Calculated properties

When Rh$_3$RuZr$_4$ [Amm2] is calculated with GGA-PBEsol, the formation energy is -0.75 eV/atom.
We ran RPA@r2SCAN on RuO$_2$ [P4$_2$/mnm] and found that its formation energy is -1.04 eV/atom. Experiment gives RuO2 (P42/mnm) a formation enthalpy of -72.8 kcal/mol (298 K).
We ran HSE06 hybrid DFT on Zr4In2AlGa [Cmmm] (1 + 1 superlattice) (remark: doubtful: it includes the strain energy of another functional's geometry) and found that its formation energy is -0.45 eV/atom.
We ran LAK on ordered Si$_{0.5}$Ge$_{0.5}$O$_2$ [P222$_1$] (superlattice with a 2 + 2 repeat) and found that its hole mass (harmonic mean over directions) is 3.285 m_e.
When Ni2In-type AlZr$_2$ is calculated with r2SCAN meta-GGA, the volume is 20.6 Å³/atom.
We ran WC on AlSnGaNi$_2$ [P2/m] (superlattice with a 1 + 1 repeat) and found that its density of states within about 0.4 eV of the Fermi level is 0.260 states/eV per atom.
We ran AM05 on RhGe [Pnma] and found that its density of states within about 0.4 eV of the Fermi level is 0.475 states/eV per atom.
We ran r2SCAN+rVV10 on a two-dimensional crystal of PbAt$_2$ (2L, parallel, top-layer At over bottom-layer Pb) and found that its ionization energy is 6.00 eV.
When cubic LaAlO3 [Pm-3m] is calculated with GW (G0W0 from HSE06), the median energy of the optical transitions is 11.08 eV.
We ran GGA-PBEsol on Ag$_2$Mg$_2$AsP [P4mm] (superlattice with a 1 + 1 repeat) and found that its formation energy is -0.30 eV/atom.
We ran GGA-PBEsol on GaCoFeGe [P4/mmm] (superlattice with a 2 + 2 repeat) and found that its volume is 11.7 Å³/atom.
We ran r2SCAN meta-GGA on Cu5Pt5InPb [Pmmm] (1 + 1 superlattice) and found that its volume is 14.8 Å³/atom.